Task: estimate the DFT-r2SCAN result for GaPt$_{3}$ [Cmcm].
Answer: theoretical bandgap 0.00 eV

Q: What does r2SCAN+rVV10 give for Tl5Te2Br [I4/mcm]?
A: The theoretical bandgap is 0.22 eV.

Task: estimate the r2SCANh result for ZrCaO$_{2}$ [P6$_{3}$/mmc].
Answer: theoretical bandgap 1.47 eV

Q: What does DFT-HSE06 give for TaAg$_{3}$S$_{4}$ [I$\bar{4}$3m]?
A: The theoretical bandgap is 1.93 eV.

Task: estimate the DFT-HSE06 result for LuNaSe$_{2}$ [P$\bar{3}$m1].
Answer: theoretical bandgap 2.74 eV

Task: estimate the r2SCAN+U result for Rb5Mn6F17 [Immm].
Answer: theoretical bandgap 3.69 eV

Task: estimate the DFT-HSE06 result for TiAgCsO$_{3}$ [C2/c].
Answer: theoretical bandgap 3.19 eV

Task: estimate the DFT-HSE06 result for TiCoBi [F-43m].
Answer: theoretical bandgap 1.16 eV

Q: What does DFT-r2SCAN give for ScNiTe [Pnma]?
A: The theoretical bandgap is 0.00 eV.

Task: estimate the DD-r2SCANH result for Li2CaSiO4 [I-42m].
Answer: theoretical bandgap 9.26 eV

Q: What does DFT-HSE06 give for 6R-PbI$_{2}$?
A: The theoretical bandgap is 2.95 eV.
Experiment gives PbI2 (hexagonal, P-3m1) a band gap of 2.32 eV (298 K).

Task: estimate the DFT-r2SCAN result for CrFe$_{2}$NiO$_{6}$ [R3].
Answer: theoretical bandgap 0.00 eV

Q: What does DFT-HSE06 give for Na$_{2}$H$_{5}$B [Pc]?
A: The theoretical bandgap is 5.29 eV.

Q: What does r2SCAN+U give for Ni$_{4}$LiO$_{5}$ [C2/m]?
A: The theoretical bandgap is 0.00 eV.

Task: estimate the DFT-PBE result for marcasite-type FeSe$_{2}$ [Pnnm].
Answer: theoretical bandgap 0.35 eV
In experiments on it, the band gap is 0.9 eV.

Task: estimate the DFT-HSE06 result for NbCuLiBr$_{7}$ [C2].
Answer: theoretical bandgap 1.00 eV

Q: What does GW (G0W0@HSE06) give for Cs5H23 [P3] (start: HSE06)?
A: The theoretical bandgap is 5.45 eV.

Q: What does DFT-r2SCAN give for TiPtAl [P63/mmc]?
A: The theoretical bandgap is 0.00 eV.

Q: What does DFT-HSE06 give for CuK$_{2}$Sb [Cmcm]?
A: The theoretical bandgap is 1.75 eV.

Task: estimate the rev-vdW-DF2 result for PmHBr$_{2}$ [P6$_{3}$/mmc] (remark: 4f levels left out).
Answer: theoretical bandgap 3.55 eV

Q: What does DFT-HSE06 give for LaSbF$_{8}$ [Cccm]?
A: The theoretical bandgap is 6.80 eV.

Q: What does DFT-PBE give for Eu3Ga2As4 [C2/c]?
A: The theoretical bandgap is 0.00 eV.

Q: What does DD-r2SCANH with spin-orbit coupling give for Pt4Si3P2S3 [R3]?
A: The theoretical bandgap is 1.86 eV.

Task: estimate the DFT-PBE result for Au$_{2}$Y [Fd$\bar{3}$m].
Answer: theoretical bandgap 0.00 eV

Task: estimate the DFT-HSE06 result for SrO2 [C2/c].
Answer: theoretical bandgap 5.32 eV

Q: What does DFT-HSE06 give for LiRbS [P4/nmm]?
A: The theoretical bandgap is 3.95 eV.

Q: What does DFT-r2SCAN give for Ba$_{4}$K$_{2}$Si$_{2}$O$_{9}$ [I4/m]?
A: The theoretical bandgap is 3.53 eV.

Task: estimate the r2SCAN+rVV10 result for BiYCl$_{6}$ [P$\bar{3}$].
Answer: theoretical bandgap 4.09 eV

Task: estimate the r2SCAN+rVV10 result for InLiRb$_{2}$I$_{6}$ [I4].
Answer: theoretical bandgap 1.73 eV

Task: estimate the r2SCAN+rVV10 result for HfAg$_{2}$Cl$_{6}$ [P$\bar{3}$1c].
Answer: theoretical bandgap 2.83 eV

Task: estimate the DD-r2SCANH result for NaB$_{2}$F$_{7}$ [C2].
Answer: theoretical bandgap 15.89 eV

Task: estimate the DFT-PBE result for MgRb$_{2}$SiO$_{4}$ [Pc].
Answer: theoretical bandgap 3.70 eV